Within r²SCAN+rVV10, Cr3SeI4Cl3 (space group P3m1) is found to have a shear modulus of elasticity of 11 GPa and an E of 29 GPa.
Ca2MnTaO6 (space group P2_1/m) was studied in r2SCAN, where its shear modulus of elasticity equals 85 GPa and its E equals 216 GPa.
Within r2SCAN, CaTeF6 (space group Fm-3m) is found to have a shear modulus of elasticity of 21 GPa and an E of 57 GPa.
Within r2SCAN, CuGaCr4Se8 (space group F-43m) is found to have a shear modulus of elasticity of 38 GPa and an E of 99 GPa.
NiMn2S4 (space group Fd-3m) was studied in r2SCAN, where its shear modulus of elasticity equals 40 GPa and its E equals 102 GPa.
Within r²SCAN+U, Fe7O8 (space group P-1) is found to have a shear modulus of elasticity of 69 GPa and an E of 181 GPa.
Within r2SCAN, Zr5CuBi3 (space group P6_3/mcm) is found to have a shear modulus of elasticity of 63 GPa and an E of 159 GPa.
Ca5Sb3 (space group P6_3/mcm) was studied in r²SCAN+rVV10, where its shear modulus of elasticity equals 29 GPa and its E equals 70 GPa.
When Co (Fm-3m) is measured, the Young's modulus is 199.7 GPa (β (fcc), 298 K). When Co (P63/mmc) is measured, the shear modulus is 78.5 GPa (298 K). beta-cobalt was studied in r²SCAN+rVV10, where its shear modulus of elasticity equals 111 GPa and its E equals 284 GPa.
HgCd7Te8 (space group F-43m) was studied in r²SCAN+rVV10, where its shear modulus of elasticity equals 14 GPa and its E equals 37 GPa.
CuAlCr4S8 (space group F-43m) was studied in r2SCAN, where its shear modulus of elasticity equals 48 GPa and its E equals 123 GPa.
Within r²SCAN+D4, Ag3SbTe3 (space group Pnma) is found to have a shear modulus of elasticity of 9 GPa and an E of 23 GPa.
Within r²SCAN+U, olivine MnFeSiO4 is found to have a shear modulus of elasticity of 51 GPa and an E of 135 GPa.
YCo4B (space group P6/mmm) was studied in r2SCAN, where its shear modulus of elasticity equals 77 GPa and its E equals 200 GPa.
Within r2SCAN, bismuth ruthenate (Bi2Ru2O7) (space group Fd-3m) is found to have a shear modulus of elasticity of 87 GPa and an E of 226 GPa.
MgSbF5 (space group P2_1/c) was studied in r2SCAN, where its shear modulus of elasticity equals 29 GPa and its E equals 73 GPa.
Within r2SCAN, rubidium hexabromotellurate (Rb2TeBr6) (space group I4/m) is found to have a shear modulus of elasticity of 4 GPa and an E of 12 GPa.
Within r²SCAN+rVV10, Hg3In2Te6 (space group C2) is found to have a shear modulus of elasticity of 14 GPa and an E of 36 GPa.
Within r2SCAN, MgSc2O4 (space group Fd-3m) is found to have a shear modulus of elasticity of 81 GPa and an E of 207 GPa.
Within r2SCAN, FeIr4Al5 (space group P4/mmm) is found to have a shear modulus of elasticity of 147 GPa and an E of 367 GPa.
Co3Ni13 (space group Amm2) was studied in r2SCAN, where its shear modulus of elasticity equals 86 GPa and its E equals 229 GPa.
Within r²SCAN+D4, ZrVCl6 (space group P-31m) is found to have a shear modulus of elasticity of 6 GPa and an E of 16 GPa.
MnNi4Al3 (space group Im-3m) was studied in r2SCAN, where its shear modulus of elasticity equals 88 GPa and its E equals 225 GPa.
Within r2SCAN, Zr4Cr4Si7 (space group I4/mmm) (no spin) is found to have a shear modulus of elasticity of 116 GPa and an E of 287 GPa.
Within r2SCAN, GdCo2Ni2B (space group Cmm2) is found to have a shear modulus of elasticity of 69 GPa and an E of 182 GPa.
Within r2SCAN, Li5Zr3S8 (space group R-3m) is found to have a shear modulus of elasticity of 36.7 GPa and an E of 91 GPa.
Within r2SCAN, inverse spinel magnesium orthostannate (space group Imma) is found to have a shear modulus of elasticity of 75 GPa and an E of 192 GPa.
Within r2SCAN, MgTeO4 (space group P2/c) is found to have a shear modulus of elasticity of 85 GPa and an E of 213 GPa.
Within r2SCAN, BaSi(PO4)2 (space group C2/m) is found to have a shear modulus of elasticity of 62 GPa and an E of 150 GPa.
2H delafossite silver aluminate was studied in r2SCAN, where its shear modulus of elasticity equals 64 GPa and its E equals 171 GPa.
iron cobaltite (Co2FeO4) (space group Imma) was studied in r2SCAN, where its shear modulus of elasticity equals 71 GPa and its E equals 190 GPa.
Within r2SCAN, Sc3Fe8Al (space group P3m1) is found to have a shear modulus of elasticity of 62 GPa and an E of 159 GPa.